Formula	System	Method	Remark	Core-level Pt 4f7/2 binding-energy shift (relative to Pt bonded to 8 C in gaseous Pt(MeCp)Me3, after adding the adsorbate-free surface's work function) [eV]	Initial-state part of the Pt 4f7/2 shift (relative to Pt bonded to 8 C in gaseous Pt(MeCp)Me3, after adding the adsorbate-free surface's work function) [eV]	Final-state (screening) part of the Pt 4f7/2 shift (relative to Pt bonded to 8 C in gaseous Pt(MeCp)Me3, after adding the adsorbate-free surface's work function) [eV]
bare Al(111)	Pt atom (in C8H13Pt; bonded to 7 C, and to Al of the surface) of the adsorbed product of the step Pt(MeCp)Me3 → Pt(MeCp)Me2* + Me*, coverage 0.91 per nm²	r2SCAN ΔSCF on r2SCAN+rVV10 geometries	not checked against measurements; the product may have lower forms; less sure for a transition metal in a compound	-2.07	0.13	-2.20